Calculated properties

- an antiparallel bilayer of Bi2Se3 on InSe in AbbA AcBaC stacking, sites lettered from the bottom, anions in capitals, strained to a common lattice: rev-vdW-DF2 (remark: not checked against measurements; sensitive to the choice of valence shells) energy relative to AbbA BaCbA stacking 87.80 meV per unit cell, van der Waals gap (distance between facing atomic planes) 3.662 Å